Simulation summary

Ga₃AsSb₂ in I4̄m2, (100)-oriented surface, 8.5 Å film by r2SCAN+D4 → ionisation energy 4.77 eV
ordered Cd₀.₅Hg₀.₅Te in P3m1, (112̄0)-oriented surface, 4.7 Å film by DFT (PBE) → ionisation energy 5.40 eV